Computed values

r2SCAN+rVV10 on rescaled PBEsol geometries run on cobalt [Fm-3m, No. 225], adsorbed H* on the (111) facet, vicinal (332) face without reconstruction, 11.3 Å terraces separated by close-packed B ledges (triangular microfacets), one H per 7.3 Å of ledge, occupying an hcp hollow at the centre of the terrace and bonding to 3 terrace Co finished: μ(H) = 0.0 Bohr magnetons